Simulation summary

4H-SiC [P63mc], Zr on C's site, 4H polytype, quasi-cubic (k) C site, charge +1, 1 unpaired electron, Zr relaxed off the site / HSE06 (remark: from a small supercell, whose images affect the defect strongly) / distance from Zr to Si (the 4th nearest Si among the neighbors of Zr and of its starting site) 2.65 Å / stretching force constant between Zr and Si (the 4th nearest Si among the neighbors of Zr and of its starting site) 6.9 eV/Å²
Si-I, Zr$_\text{Si}$, neutral, Zr relaxed off-center / r2SCAN / distance from Zr to Si (the 3 nearest Si among the neighbors of Zr and of its starting site) 2.54 Å / stretching force constant between Zr and Si (the 3 nearest Si among the neighbors of Zr and of its starting site) 9.5 eV/Å² / distance from Zr to Si (the 4th nearest Si among the neighbors of Zr and of its starting site) 2.86 Å / stretching force constant between Zr and Si (the 4th nearest Si among the neighbors of Zr and of its starting site) 3.5 eV/Å²
zincblende Ge$_{0.5}$Si$_{0.5}$, Zr$_\text{Ge}$, ordered structure, neutral charge state, off-center Zr / HSE06 (remark: from a small supercell, whose images affect the defect strongly) / distance from Zr to Si (the 3 nearest Si among the neighbors of Zr and of its starting site) 2.54 Å / stretching force constant between Zr and Si (the 3 nearest Si among the neighbors of Zr and of its starting site) 10.0 eV/Å² / distance from Zr to Si (the 4th nearest Si among the neighbors of Zr and of its starting site) 2.87 Å / stretching force constant between Zr and Si (the 4th nearest Si among the neighbors of Zr and of its starting site) 3.4 eV/Å²